First-principles data

Sn6O [P-31m] by HSE => lowest optical phonon frequency at Γ (imaginary shown as negative) -175.8 cm^-1
MgScAu2 [P4/mmm] by DFT-LDA => volume per atom 18 Å^3/atom